Calculated properties

CaPd2Sn (space group P4/mmm) | PET-OMat-S (machine-learned potential) | formation energy: -0.66 eV/atom
GaB2P3 (space group Imm2) | r²SCAN | formation energy: -0.35 eV/atom
Mg2PH (space group R-3m) | r²SCAN | formation energy: -0.31 eV/atom
LiHfRhSn (space group F-43m) | DFT-LDA | formation energy: -0.78 eV/atom
Zr2TiC (space group P-6m2) | SevenNet-0 (machine-learned potential) | formation energy: -0.44 eV/atom
Ca5Ga (space group P4/mmm) | MACE-MPA-0 (machine-learned potential) | formation energy: -0.16 eV/atom
Zr2InGa (space group P4/mmm) | MS2 | formation energy: -0.54 eV/atom
Ba2IrNiO6 (space group Fm-3m) | SCAN (remark: doubtful: it includes the strain energy of another functional's geometry) | formation energy: -1.98 eV/atom